DFT results

| Crystal | System | Method | Remark | Oxygen K-edge photoabsorption cross section at peak 1 of 2 [Mb] | O K-edge absorption cross section at the 2nd of 2 peaks [Mb] |
|---|---|---|---|---|---|
| amorphous InGaZnO4 quenched at 270 K/ps | O atom (neighbours Zn at 1.87 Å (which has 4 O), Zn at 1.98 Å (5 O), In at 2.08 Å (6 O), In at 2.22 Å (6 O)), defect-free, quenched sample 3, 1 eV broadening, energy scale calibrated to ZnO's measured peak | r²SCAN with half a core hole | not checked against measurements; a learned potential made the glass | 1.27 | 0.95 |